Simulation summary

With r²SCAN+rVV10+SOC, we obtain for substitutional Bi on the Sn site (Bi_Sn) in RhSn2 intermetallic [No. 140] (1 out of 16) (remark: doubtful: it includes the strain energy of another functional's geometry) a substitution energy of 0.77 eV.

With HSE06, we obtain for the (010) surface of Nb5GaSn2 [C2/c] (10.6 Å film) (remark: doubtful: it includes the strain energy of another functional's geometry) a surface energy of 2.15 J/m2.